First-principles data

compound, symmetry, system, functional, remark, result
amorphous InGaZnO4 with 6.9 OH/nm², -, "band of the Ga-O stretch of O bonded to Ga and Si (one mode per cell) at the reacting site before the step O-H* + O-SiH2(NHtBu)* → (O)2SiH2* + tBuNH2 (earlier: SiH2(NHtBu)2 binds at O-H and loses NHtBu as tBuNH2), computational cell 1.2 nm² in area", rev-vdW-DF2, "one small patch, and a learned potential made the glass", d_avg of the bonds involved in the stretching mode 1.805 Å
LiF (lithium fluoride), Fm-3m, "cleavage along the (211) plane, lithium and fluorine in the top layer of each fracture surface, split between planes spaced 0.81 Å apart", DFT (r2SCAN), on a k-mesh that may miss the band edges, "theoretical electronic band gap (cleaved without relaxation, surfaces far apart) 3.12 eV"
rutile germania, P4_2/mnm, "interstitial calcium (Ca_i), in the most stable geometry along its diffusion pathway", DFT (PBEsol), a rival form or path lies close; not checked against measurements, "relaxation volume in charge state +2 with the Fermi level at the valence band maximum 25.4 Å³; charge-state +2 relaxation volume, Fermi level pinned to the conduction band edge 41.9 Å³"
(101) surface of α-cristobalite SiO2 with 4.9 Q³ silanols/nm², -, "band of the bend of OH bonded to In (mixed with the torsion of OH bonded to Si; Si-O stretch of OH bonded to In and Si; 2 modes per cell) at the reacting site before the step In-O-H* + HfCl4 → In-O-HfCl3* + HCl (earlier: InMe3 binds at O-H and loses Me as CH4, then H2O replaces the grafted group's Me with OH, releasing CH4 (twice)), computational cell 1.6 nm² in area", DFT (PBEsol), "not checked against measurements; rough, from few k-points", sum of the two in-plane components of the infrared intensity per cell 150 km/mol
bare W(110) slab, -, "surface W atom (bonded to 10 W, and to 2 C of the adsorbate; 0.1 Å above the adsorbate-free surface's top heavy atom) beside intact adsorbed C2H4, at a coverage of 0.88/nm²", RPBE ΔSCF on r²SCAN+rVV10 geometries, "its lab check passed, but had no case like this", "W 4f7/2 binding energy (referenced to the Fermi level, calibrated to one measured line) 31.31 eV; EB(W 4f7/2) − EB(substrate W 4f7/2) -0.08 eV"
a single Nb adatom at a close-packed step of Ir(100), -, -, r²SCAN+rVV10, this method missed its lab check on metal adatoms, "adsorption energy of the adatom attached to the step from the lower terrace, free-atom reference (negative = bound) -8.676 eV"
wurtzite aluminum nitride, P6_3mc, "hafnium–yttrium defect pair (HfAl–YAl), ground-state configuration in each charge state", hybrid DFT (HSE06), its two charges lie on unlike sites or axes; not checked against measurements, "defect level E(0/-1) − Ev, hydrostatic strain with ΔV/V₀ = -1.5% 5.137 eV; defect level E(0/-1) − Ev, hydrostatic strain with ΔV/V₀ = +1.5% 5.120 eV; thermodynamic transition level ε(0/-1) relative to the valence band maximum under -2% biaxial strain in the (001) plane 5.513 eV; thermodynamic transition level ε(0/-1) relative to the valence band maximum under +2% biaxial strain in the (001) plane 4.774 eV; Fermi level above EV at which the stable charge state changes between 0 and -1, for the lowest-energy defect orientation at -1% strain under uniaxial stress along [100] 5.211 eV; Fermi level above EV at which the stable charge state changes between 0 and -1, for the lowest-energy defect orientation at +1% strain under uniaxial stress along [100] 5.066 eV"
reaction Si2Cl6* → SiCl2SiCl3* + Cl* on Si-terminated NbSi2(10-12) precovered with 7.8 Cl per nm², -, slab area 1.53 × 10⁻¹⁴ cm² per cell, RPBE//rev-vdW-DF2, "the surface itself rearranges; counts from the reactant's rearranged layer; only an estimate, as no saddle converged", apparent activation energy relative to the gas-phase reactant 3.97 eV
"V_Si near the interface of SiO2 on the 4H polytype of SiC, (1-100) face", -, "at a depth of 5.6 Å in the 4H-SiC from interface 2, site bound to 4 C", hybrid DFT (HSE06), one site in one model; the defect moves or rebonds away from this site; this method missed its lab check, "(+2/+1) charge transition level above the VBM of 4H-SiC 1.28 eV; EC − E(+2/+1) for 4H-SiC 1.85 eV; ε(+2/+1) − E_VBM, a-SiO2 3.77 eV; EC − Et (+2/+1, a-SiO2) 3.70 eV; (+1/-1) charge transition level above the VBM of 4H-SiC 2.07 eV; EC − E(+1/-1) for 4H-SiC 1.07 eV"
"phenol adsorbed on bare Si(100), with buckled dimers (p(2×2))", -, "coverage 0.85 per nm², intact", r²SCAN+rVV10, -, "E_def,surf 1.63 eV; adsorbate contribution to the deformation energy 6.61 eV; interaction energy between the deformed adsorbate and the deformed surface -10.06 eV"
"antipolar orthorhombic (Pbca) ZrO2 with Al on 12.5% of the cation sites and compensating vacancies on 3.12% of the O sites, with the dopants filling adjacent cation planes in turn, normal to the polar phase's a axis", -, "Zr28Al4O62 supercell, cell shape and volume relaxed to zero stress", DFT (r2SCAN), not checked against measurements, theoretical bandgap (counting any defect levels) 3.99 eV
Si0.25Ge0.75(001)-2×1:H (termination intact outside the reaction site), -, "gain peak (mostly the symmetric stretch of H bonded to B and Si) in the infrared difference spectrum (after less before, reacting groups only, field normal to the surface, 20 cm-1 line width) of the step B2H6(g) → BH3* + BH3(g) (at the two atoms of one dimer (bare Si and bare Si)), computational cell 2.5 nm² in area", r²SCAN+rVV10, the product may have lower forms, harmonic normal-mode frequency 1715 cm-1
ordered In0.125Al0.875N, Cm, "interstitial platinum (Pt_i), ordered compound, μi set to the pure elements", rev-vdW-DF2 with HSE06 band edges, a lower state may be missing; not checked against measurements, formation energy with the Fermi level at midgap 5.79 eV; lowest-formation-energy charge state at midgap 0.00 e
an extra Mg atom in amorphous Si4O5N2, -, "charge 0, mean over cells", r²SCAN+rVV10 on r²SCAN geometries, not checked against measurements; a learned potential made the glass; a lower path may be missing, energy barrier to migrate 10 Å from the most stable site 2.54 eV
"amorphous multicomponent oxide with In, Ga and Zn cations in a mole ratio of 3:2:1", -, "O atom (bonded to 2 In and 1 Ga; 3.02 Å from the defect) at an O vacancy holding one H (charge +1; as H on metal; the missing O was bonded to 2 In, 1 Ga and 1 Zn; nearest metals Ga at 1.9 Å, Zn at 2.1 Å, In at 2.3 Å, In at 2.7 Å and In at 3.2 Å)", HSE06 on r²SCAN geometries, such values missed their lab check; a learned potential made the glass, C_Q(¹⁷O) 3.04 MHz
BaF2 (barium fluoride), Fm-3m, "CaF2 prototype, tensile axis ∥ [110], all other σij = 0", DFT (PBEsol), not checked against measurements; in r2SCAN an instability sets in before the peak, engineering strain at the peak of the tensile stress–strain curve 25 %